Computed values

ordered Ga0.2Sc0.8N [Imm2]; PET-OMat-S+D3(BJ) (machine-learned potential) (remark: without LO-TO splitting); maximum zone-center phonon frequency (no LO-TO splitting) 657 cm⁻¹
CGaOSc [R-3m]; MACE-MPA-0 (machine-learned potential) (remark: without LO-TO splitting); maximum zone-center phonon frequency (no LO-TO splitting) 543 cm⁻¹
InPbTe [R-3m], fixed InGeTe cell; r2SCAN+rVV10 (remark: without LO-TO splitting); maximum zone-center phonon frequency (no LO-TO splitting) 210 cm⁻¹
CdO5SiSn [C2/c], pressurized to 16 GPa; MACE-MPA-0 (machine-learned potential) (remark: without LO-TO splitting); maximum zone-center phonon frequency (no LO-TO splitting) 988 cm⁻¹
Ag2CdSe4Si [I-42m], under uniaxial strain of -1% in the [001] direction; r²SCAN (remark: without LO-TO splitting); maximum zone-center phonon frequency (no LO-TO splitting) 406 cm⁻¹
AlBaCuSi2 [I-4m2], under uniaxial strain of +1.6% in the [001] direction; r²SCAN (remark: without LO-TO splitting); maximum zone-center phonon frequency (no LO-TO splitting) 342 cm⁻¹
Au3P2 [P-4m2]; MACE-MPA-0 (machine-learned potential) (remark: without LO-TO splitting); maximum zone-center phonon frequency (no LO-TO splitting) 200 cm⁻¹
ZrMo2O8 (zirconium molybdate) [Pmn2_1], (001)-plane biaxial strain: +1.6%; PBEsol (remark: without LO-TO splitting); maximum zone-center phonon frequency (no LO-TO splitting) 998 cm⁻¹